DFT results

MS1 gives orthorhombic SnBr2 (Pnma, #62) (+3% uniaxial deformation along [001]) an electron band mass of 0.86 mₑ.

BEEF-vdW gives hexagonal Rn (P63/mmc, #194) a GH of 1.25 GPa, a Hill-averaged Young's modulus of 3.29 GPa, an energy relative to the face-centred cubic (fcc) structure of -0.03 meV per atom and a νH of 0.316.